At the harmonic transition-state theory on RPBE//rev-vdW-DF2 level, the reaction Si3H8* → SiH3SiH2SiH2* + H* on Si-terminated tetragonal WSi2(112) precovered with 4.8 CH3 per nm² (1.24 nm² cell) (remark: the reactant is unbound in this method, so this means little) shows a log₁₀ of the forward rate constant kf (s⁻¹) at 200 °C of -2.6, a log₁₀ of the forward rate constant kf (s⁻¹) at 300 °C of -0.1 and a log₁₀ of the forward rate constant kf (s⁻¹) at 400 °C of 1.6.
At the r2SCAN+rVV10 level, the reaction N2H4(g) → N2H3* + H* (dissociative adsorption; N2H3 goes to the In rest atom and H to the In adatom) at an adatom and the nearest rest atom (bare In and bare In) on 2×2 In adatom structure of clean InN(0001) (1.30 nm² cell) (remark: its electronic state is in doubt) shows a TS distance between the N and In atoms that become bonded of 2.20 angstrom, a TS distance between the H and In atoms that become bonded of 2.28 angstrom, a d(N–H) at the TS (bond cleaved) of 1.63 angstrom and a lower bound on ν_imag at the transition state of 1096 cm-1.
According to transition-state theory on r2SCAN+rVV10, one triplet O2 molecule in glassy Zr₂Al₂O₇ (remark: not checked against measurements; a learned potential made the glass; the search can miss sites where the gas takes an electron or reacts; for the intact gas, which may also react with the glass; may be too low, as a cell with no path isn't counted; uncertain by an order of magnitude or more; a real film may be far more permeable; in some cells the gas is partly an ion, which semilocal DFT favours, or some of the gas's spin passes to the glass, or a lower path may be missing) has a log10 of the permeability coefficient in mol/(m·s·Pa) at infinite dilution and 25 °C, median over 3 simulation cells of -89.9, a log10 of the permeability coefficient in mol/(m·s·Pa) at infinite dilution and 200 °C, median over 3 simulation cells of -62.4 and a log10 of the permeability coefficient in mol/(m·s·Pa) at infinite dilution and 400 °C, median over 3 simulation cells of -48.5.
At the r²SCAN level, an O atom (bonded to 1 Ga and 3 Zn; to 2 Ga and 1 Zn without the defect; 2.22 Å from the defect) at an O vacancy with one H 3.7 Å away (charge -1; as H on metal; the missing O was bonded to 2 Ga and 1 Zn; the metals nearest to the vacant site are Zn at 1.4 Å, In at 1.9 Å, Zn at 2.3 Å, Ga at 3.0 Å and Zn at 3.3 Å) in amorphous In-Ga-Zn oxide (In:Ga:Zn = 1:1:2) (remark: not checked against measurements; a learned potential made the glass; metals trap two of the electrons, and in HSE06 such forms are almost never as stable as charge +1; without the cell's charged background, about 0.2 eV higher per unit of positive charge; with the core hole its sign may differ) shows a ΔEB(O 1s, initial state) with respect to the pristine-film O average of -0.01 eV and an initial-state O 1s core-level shift (CLS) from the same atom's binding energy in the pristine structure of -0.15 eV.
At the HSE06 on r2SCAN geometries level, a Ga atom (bonded to 4 O; 3.54 Å from the defect) at an O vacancy holding one H (charge -1; as H on metal; the missing O was bonded to 1 In, 2 Ga and 1 Zn; nearest metals In at 1.6 Å, Ga at 2.0 Å, Ga at 2.1 Å, Zn at 2.7 Å and Ga at 3.5 Å) in amorphous In-Ga-Zn oxide (In:Ga:Zn = 2:3:1) (remark: such values missed their lab check; a learned potential made the glass; it may ionize in a larger cell; metals trap two of the electrons, and in HSE06 such forms are almost never as stable as charge +1; the sign means little, as η is near 1) shows a ⁷¹Ga quadrupole coupling C_Q (eQV_zz/h) of 9.6 MHz.
At the PBEsol ΔSCF on r2SCAN geometries level, a complex of arsenic on the boron site and substitutional beryllium on the boron site (As_B–Be_B) in cubic BAs (F4̄3m, cubic) (charge -1, atom: Be with 4 As at 2.12 to 2.14 Å, part of the defect) (remark: such values missed their lab check, which had only other elements; one k-point can split like atoms by about 0.3 eV) shows a Be 1s core-level shift with respect to Be_B in the -1 charge state of 0.22 eV.
At the rev-vdW-DF2 level, the band of the C-H stretch of CH bonded to two C and Ru (the lower in wavenumber of 2 such; one mode per cell) at the reacting site after the step Ru(EtCp)2 → C14H17Ru* + H* (Ru(EtCp)2 dissociates at a C-H bond of an ethyl's CH3) on Ir(111) with a (2×2) O adlayer at quarter-monolayer coverage in fcc hollows (1.0 nm² cell) (remark: the product may have lower forms) shows a mean length of the bonds involved in the stretch of 1.093 angstrom.
According to G0W0@ωB97X-D3(BJ)//ωB97X-D3(BJ), gaseous WI5 (name: tungsten pentaiodide) (remark: not checked against measurements) has a binding energy of occupied level 13 counted down from the HOMO, degenerate levels counted once of 12.2 eV, a binding energy of occupied level 14 counted down from the HOMO, degenerate levels counted once of 12.3 eV, a binding energy of occupied level 15 counted down from the HOMO, degenerate levels counted once of 13.1 eV, a binding energy of occupied level 16 counted down from the HOMO, degenerate levels counted once of 20.7 eV, a binding energy of occupied level 17 counted down from the HOMO, degenerate levels counted once of 21.5 eV and a binding energy of occupied level 18 counted down from the HOMO, degenerate levels counted once of 22.1 eV.
At the TASK on r2SCAN+rVV10 geometries level, a shorted metal-ferroelectric-metal structure of Pca2_1 ZrO₂(001) with Ti-terminated TiN(111) as top and bottom electrodes (8 cation planes thick, rock-salt TiN strained to fit the film, abrupt single-domain model, polarization counted from cubic fluorite, with 1/2 O removed and 1/2 N added for each outermost cation at its top interface, polarized away from the top interface) (remark: not checked against measurements; a band edge is near the Fermi level in r2SCAN+rVV10, so carriers may spill into the film) shows an electric field in the film perpendicular to the interfaces (positive in the polarisation direction) of -5.5 MV/cm.
At the HSE level, a complex of substitutional chlorine on the carbon site and substitutional scandium on the silicon site (Cl_C–Sc_Si) in 4H-SiC (4H polytype, charge -1, spin 1/2, on the hexagonal site of C and the quasi-cubic site of Si, about C1 symmetry, nucleus: Sc with 3 C at 2.06 to 2.14 Å and 1 Cl at 2.33 Å, part of the defect, 3.7 Å from the atom with the most spin) (remark: transition-metal guests' couplings missed their lab check) shows a ⁴⁵Sc isotropic hfc constant of -0.48 MHz and a b(⁴⁵Sc) (where A∥ = a + 2b) of 0.62 MHz.
According to r²SCAN, a complex of substitutional aluminum on the zirconium site and substitutional gallium on the hafnium site (Al_Zr–Ga_Hf) in ordered Hf₀.₅Zr₀.₅O₂ (Pc, monoclinic) (polar orthorhombic phase, Hf and Zr in alternate (001) planes, charge -2) has a net atomic charge from Bader analysis for one O atom 0.9 Å from the center of the defect of -1.43 e, a net atomic charge from Bader analysis for one O atom 1.9 Å from the center of the defect of -1.39 e, a net atomic charge from Bader analysis for one O atom 2.4 Å from the center of the defect of -1.31 e, a net atomic charge from Bader analysis for one O atom 2.6 Å from the center of the defect of -1.33 e, a net atomic charge from Bader analysis for one O atom 2.7 Å from the center of the defect of -1.42 e and a Bader charge on a single O atom at 2.9 Å from the defect centre, the lower of 2 distinct values there of -1.42 e.
According to r2SCAN with a full core hole, an O atom (neighbours Ga at 1.85 Å (which has 4 O), Ga at 1.90 Å (5 O), Ga at 2.05 Å (5 O)) in In-Ga-Zn oxide (amorphous, 1:2:1 metal atomic ratio) (defect-free, quenched sample 8, 1 eV broadening, energy scale calibrated to ZnO's measured peak) (remark: such values missed their lab check; a learned potential made the glass) has an O K-edge absorption threshold (taken at a cross-section of 0.25 Mb) of 532.37 eV, an O K-edge XAS intensity-weighted average energy (IWAE, 528–548 eV) of 538.71 eV, an O K-edge XAS peak position (1st of 3 peaks) of 534.7 eV, an O K-edge NEXAFS peak energy (2nd peak out of 3) of 539.0 eV and a hν at O K-edge XAS peak 3 of 3 of 542.5 eV.
At the PBE0-D3(BJ) on r2SCAN+rVV10 geometries level, the reaction Zr-O + NH3 → Zr-NH2 + H-O of one molecule with one Zr-O bond in glassy ZrSiO₄ (at one 2.24 Å bond picked as typical, with the attacked Zr bonded to 6 O, and the leaving O to 1 Si and 2 Zr at angles of 106° and 129° to the bond) (remark: not checked against measurements; a learned potential made the glass; other bonds change too; the search is unsure in glasses with a metal) shows an energy of the pre-reaction complex relative to the gas-phase molecule and the bare glass of -1.11 eV.
At the HSE06+D3(BJ)//r2SCAN+rVV10 level, a 6-atom Mg cluster on bare InP(110) (lowest form found, unreacted with the surface) (remark: the same calculation in r2SCAN+rVV10 missed its lab check; the intact adatom is only metastable; a larger cell may hold a lower, longer shape; the flat form isn't level) shows a binding energy per atom relative to isolated adatoms (positive = bound) of 0.04 eV.
According to transition-state theory on r2SCAN+rVV10, the reaction Si-N + CH3OH → Si-OCH3 + H-N of one molecule with one Si-N bond in amorphous SiOCN (hydrogen content 11 at.%, cell composition Si₄₀O₄₀N₁₈C₁₀H₁₄) (at one 1.72 Å bond picked as typical, with the attacked Si bonded to 2 O and 2 N, and the leaving N to 3 Si at angles of 122° and 127° to the bond) (remark: not checked against measurements; the glass is a bond-switching model; other bonds change too; may be several orders of magnitude too high; the attacked bond doesn't fully break; no tunnelling or back reaction) has a common logarithm of the rate constant in s⁻¹ at T = 25 °C, given a molecule neighboring the bond of -30.5 and a lg r at 25 °C (reaction frequency r per bond in s⁻¹, gas uptake equilibrated at 1 bar) of -37.1.
According to r2SCAN+rVV10, N-substituted o-HfO₂ (Pca2₁, polar) with N on 3.12% of anion sites and compensating vacancies on 1.56% of O sites ((111) film at 0% biaxial strain, Hf32O61N2 cell, uniform polarization reversal with oxygen crossing the cation planes, through Pbcm) has a mean anion–cation relative displacement of 0.700 angstrom and a path-averaged Z* per anion of -2.04 e.
According to CCSD(T)//ωB97X-D3(BJ), the gas-phase dissociative ionization e⁻ + SbH(NEtMe)2 → SbH(NEtMe) + NEtMe⁺ (rearranged) + 2 e⁻ (remark: not checked against measurements) has a thermochemical threshold at 0 K of 7.45 eV.
According to r²SCAN, an O atom (bonded to 3 Ga; 3.18 Å from the defect) at interstitial H (charge -1; as H on metal; nearest metals Ga at 1.5 Å, Ga at 2.5 Å, Ga at 2.8 Å, Ga at 3.2 Å and Ga at 3.4 Å) in non-crystalline Ga₂O₃ (remark: not checked against measurements; a learned potential made the glass; usually not the lowest form at this charge; without the cell's charged background, about 0.2 eV higher per unit of positive charge; with the core hole its sign may differ) has a ΔEB(O 1s, initial state) with respect to the pristine-film O average of -0.67 eV and an initial-state O 1s core-level shift (CLS) from the same atom's binding energy in the pristine structure of -0.39 eV.
According to PBE0-D3(BJ)//ωB97X-D3(BJ), the gas-phase protolysis GeCl4 + PH3 → GeCl3PH2 + HCl has an enthalpy change of the reaction at 298 K of 20.5 kJ mol⁻¹.
According to transition-state theory on RPBE with PBEsol's prefactor, an isolated Zr adatom on Pd(111) (remark: the same calculation in r2SCAN+rVV10 missed its lab check on barriers; the slab's magnetism may be an artefact) has an adatom hop rate per path along the easy diffusion direction at 25 °C of 6.3e+10 s⁻¹ and an adatom hop rate per path along the easy diffusion direction at 100 °C of 1.4e+11 s⁻¹.
According to r2SCAN on HSE06 geometries, a complex of substitutional lanthanum on the hafnium site and substitutional tantalum on the hafnium site (La_Hf–Ta_Hf) in baddeleyite-type HfO₂ (charge +1, spin 1/2, about C1 symmetry, nucleus: Hf with 7 O at 2.03 to 2.28 Å, 3.89 Å from the atom with the most spin) has a Voronoi spin population of the atom of 0.004 electrons.
At the optB88-vdW//rev-vdW-DF2 level, the reaction 7 AlH3(N(CH3)3)(g) + ZrF4(g) → ZrAl3(s) + 4 AlH2F(g) + 7 N(CH3)3(g) + 13/2 H2(g) (remark: this method missed its lab check, putting depositions too far uphill) shows a reaction energy (electronic) of 3.62 eV, a ΔG_rxn (200 °C, each gas at 1 bar) of -2.83 eV, a ΔG_rxn (300 °C, each gas at 1 bar) of -4.05 eV and a ΔG_rxn (400 °C, each gas at 1 bar) of -5.28 eV.
According to GGA-PBEsol, a single Al adatom at an Mg-substituted B-type step of Al(111), with every second edge atom replaced by Mg (remark: the same calculation in r2SCAN+rVV10 missed its lab check on metal adatoms; the added element's arrangement is assumed) has an energy change on adsorbing a free atom at the step's foot (negative if bound) of -3.425 eV.
At the ωB97M-V/C-PCM//B3LYP-D4 level, the aqueous cleavage of the Zr-O bond of Zr(OH)3-OZr(OH)3 (a cluster model of ZrO2) by water (2 further explicit waters, in pure water, hydrolysis) (remark: this method missed its lab check; in ωB97M-V/SMD it lies below a neighboring minimum, so is no barrier from that side; includes the metal's uptake of water; the metal may hold too few waters; forms with a further bridge, which can be much lower, were left out) shows a Gibbs energy of activation Δ‡G from separated reactants (zirconium–oxygen bond cleavage, T = 25 °C) of -28.9 kJ mol⁻¹.